Computed values

DFT (r2SCAN) gives Bi2O2Se (I4/mmm) (at 10 GPa) a lowest q = 0 optical phonon frequency ν_opt (minus sign if imaginary) of 76.97 1/cm.
DFT (r2SCAN) gives ordered In0.8Al0.2P0.2As0.8 (R3m, #160) (under uniaxial strain of -3% in the [11-20] direction, other dimensions fixed) a lowest q = 0 optical phonon frequency ν_opt (minus sign if imaginary) of 33.82 1/cm.
DFT-PBEsol gives CdZn4Te5 (R3m) a lowest q = 0 optical phonon frequency ν_opt (minus sign if imaginary) of 25.86 1/cm.
DFT (r2SCAN) predicts that PdRuF6 (palladium ruthenium fluoride) (R-3, #148) ((0001) biaxial strain, ε = +0.5%) has a lowest q = 0 optical phonon frequency ν_opt (minus sign if imaginary) of -857.3 1/cm.
optPBE-vdW gives 1T-palladium diselenide (under an applied pressure of 4 GPa) (remark: doubtful: the k-mesh, or the interpolation on it, may be too coarse) a lowest q = 0 optical phonon frequency ν_opt (minus sign if imaginary) of 106.2 1/cm.
HISS+SOC gives Cu2ZnCl4 (copper zinc chloride) (I-42m, #121) a lowest q = 0 optical phonon frequency ν_opt (minus sign if imaginary) of 55.83 1/cm.
vdW-DF-cx gives LiYCl4 (lithium yttrium chloride) (C2/m, #12) a lowest q = 0 optical phonon frequency ν_opt (minus sign if imaginary) of 66.76 1/cm.
DFT (r2SCAN) gives InSeF (P63mc, #186) a lowest q = 0 optical phonon frequency ν_opt (minus sign if imaginary) of 38.83 1/cm.
PET-OMat-S+D3(BJ) (machine-learned potential) predicts that Ba3Se2Te (P-3m1, #164) has a lowest q = 0 optical phonon frequency ν_opt (minus sign if imaginary) of 58.08 1/cm.
r2SCAN+D3(BJ) predicts that Ti2HgCl4 (titanium mercury chloride) (C2/m, #12) (under an applied pressure of 1.5 GPa) has a lowest q = 0 optical phonon frequency ν_opt (minus sign if imaginary) of 16.37 1/cm.
hybrid DFT (HSE06) predicts that NiCdC2O6 (R-3, #148) ((0001) biaxial strain, ε = -1%) has a lowest q = 0 optical phonon frequency ν_opt (minus sign if imaginary) of 136.9 1/cm.
MACE-MPA-0 (machine-learned potential) predicts that SrCuNiZn2 intermetallic (Cmcm, #63) has a lowest q = 0 optical phonon frequency ν_opt (minus sign if imaginary) of 42.96 1/cm.
DFT-PBEsol gives GaB4P4Sb (Imm2, #44) a lowest q = 0 optical phonon frequency ν_opt (minus sign if imaginary) of 97.39 1/cm.
PET-OMat-S (machine-learned potential) gives Ba2CaPbSe4 (barium calcium lead selenide) (P2/m, #10) a lowest q = 0 optical phonon frequency ν_opt (minus sign if imaginary) of 42.19 1/cm.
hybrid DFT (HSE06) predicts that TiAu2 intermetallic (I4/mmm, #139) (+2.4% [100] uniaxial strain) has a lowest q = 0 optical phonon frequency ν_opt (minus sign if imaginary) of 109.9 1/cm.
rVV10 gives bismuth selenobromide (P63mc, #186) a lowest q = 0 optical phonon frequency ν_opt (minus sign if imaginary) of 20.68 1/cm.
optPBE-vdW gives Al4P3Sb (Amm2) a lowest q = 0 optical phonon frequency ν_opt (minus sign if imaginary) of 63.96 1/cm.
DFT-PBEsol predicts that Y3PdGa2 (P4/mmm) has a lowest q = 0 optical phonon frequency ν_opt (minus sign if imaginary) of 73.34 1/cm.
DFT-PBEsol predicts that HgZnCuBS4 (I-4, #82) has a lowest q = 0 optical phonon frequency ν_opt (minus sign if imaginary) of 52.78 1/cm.
r2SCAN+D3(BJ)-ATM predicts that silica (P6322, #182) has a lowest q = 0 optical phonon frequency ν_opt (minus sign if imaginary) of -30.50 1/cm, a mean high-frequency relative permittivity of 2.102, an orientationally averaged refractive index in the long-wavelength limit of 1.450 and a double refraction (ne − no) of 0.004. In the lab, SiO2 (amorphous) shows an electronic permittivity of 2.15 (high-frequency dielectric constant). In the lab, SiO2 (quartz, P3121) shows a size of the birefringence of 0.00903 (single crystal, at 656 nm). In the lab, SiO2 (α-quartz, P3121) shows a refractive index of 1.5442 (at 589.2 nm).
rev-vdW-DF2 gives AgZn2AlTe4 (silver zinc aluminum telluride) (I-42m, #121) (remark: doubtful: the pseudopotential, basis or grid may have caused an error) a lowest q = 0 optical phonon frequency ν_opt (minus sign if imaginary) of -83.08 1/cm.
MACE-MPA-0 (machine-learned potential) gives NbZrSiC (P63mc, #186) a lowest q = 0 optical phonon frequency ν_opt (minus sign if imaginary) of 87.91 1/cm.
DFT (r2SCAN) predicts that Cs2CuAuO4 (Amm2) has a lowest q = 0 optical phonon frequency ν_opt (minus sign if imaginary) of 46.44 1/cm.
PET-MAD-S 1.6 (machine-learned potential) predicts that CaLaS2 (P4/mmm) has a lowest q = 0 optical phonon frequency ν_opt (minus sign if imaginary) of 108.7 1/cm.